DFT results

r2SCAN+rVV10 predicts that the beryllium gallium sulfide Be<sub>2</sub>Ga<sub>2</sub>S<sub>5</sub> in P-4, No. 81 has a net magnetic moment of 0.00 μB/atom. r2SCAN+rVV10 predicts that a (010) slab of SnGeS<sub>2</sub> in Pmc2<sub>1</sub>, No. 26 has a semilocal ionisation energy of 4.65 eV and a semilocal electron affinity of 3.64 eV. r²SCAN gives the platinum lead phosphide Pt<sub>6</sub>Pb<sub>2</sub>P in I4/mmm, No. 139 a density of 16.60 g/cm³, an energy above competing phases of 23 meV/atom, a cohesive energy of 5.08 eV/atom and a states at Fermi level of 0.34 per eV per atom. r²SCAN predicts that a (11-23) slab of zinc indium aluminum oxide ZnIn<sub>2</sub>Al<sub>2</sub>O<sub>7</sub> in R3m, No. 160 (remark: may be polar) has a surface energy of 1.56 J/m2.